Computed values

* trigonal Hf5Zr3C8 [P3m1], V_Zr^0 defect (site 2 of 3), periodic cell with 48 atoms: r²SCAN+SOC average DOS within approximately ±0.4 eV of the Fermi level 0.240 states/eV per atom
* orthorhombic CaPtGe (100) [Imm2], slab thickness = 4.3 Å: DFT-r2SCAN surface formation energy 1.02 J/m^2
* orthorhombic MgZn4S4Se [Imm2]: MACE-MPA-0 (machine-learned potential) Hill-averaged shear modulus G_H 27.07 GPa, Young's modulus (Voigt–Reuss–Hill average) 71.22 GPa, Poisson's ratio (Voigt–Reuss–Hill average) 0.316, speed of sound (longitudinal, polycrystalline) 5.133 km/s, shear sound speed (polycrystalline) 2.665 km/s, θ_D from the mean sound velocity 319.4 K
* orthorhombic NbWB (001) [Cmcm], slab thickness = 6.3 Å: DFT-r2SCAN avg. NN distance r_NN 2.203 Å, slab thickness between the outermost nuclei 4.693 Å, minimum atomic pair distance r_min 1.785 Å